Computed values

## Ru(dmpd)2 adsorbed on Ru(0001) precovered with 7.5 O per nm², 1.59 nm² cell, dmpd: 2,4-dimethylpentadienyl
RPBE//rev-vdW-DF2 results
remark: the same calculation in rev-vdW-DF2 missed its lab check on clean surfaces
adsorption energy (negative if bound): 0.76 eV
change in adsorption energy from the clean surface (positive if weaker): -0.15 eV

## clean GaN(10-10), strained by −3.0% in its plane, reaction NH3(g) → NH2* + H* (dissociative adsorption; NH2 goes to the Ga atom and H to the N atom) at two bonded surface atoms (bare Ga and bare N), 1.24 nm² cell
transition-state theory on rev-vdW-DF2//r²SCAN+rVV10 results
remark: r2SCAN+rVV10 missed its lab check on barriers
log10 of the rate constant of crossing the barrier in s⁻¹ (from the adsorbed state, 700 °C): 9.1
log10 of the rate constant of crossing the barrier in s⁻¹ (from the adsorbed state, 900 °C): 9.9
log10 of the rate constant of crossing the barrier in s⁻¹ (from the adsorbed state, 1100 °C): 10.4

## the gas-phase dissociative ionization e⁻ + Sn(SH)2 → Sn(SH)⁺ + SH + 2 e⁻
r²SCAN-D4//ωB97X-D3(BJ) results
remark: not checked against measurements
thermochemical threshold energy at 0 K: 10.21 eV

## an isolated pair of neutral N and Al atoms, lowest electronic state found, classical scattering by the repulsive part of the potential, Al striking N at rest, by laboratory energy
scalar-relativistic r²SCAN results
remark: not checked against measurements
nuclear stopping cross section (at 293 eV): 243 eV Å²
nuclear stopping cross section (at 878 eV): 364 eV Å²
nuclear stopping cross section (at 2926 eV): 515 eV Å²
nuclear stopping cross section (at 8779 eV): 575 eV Å²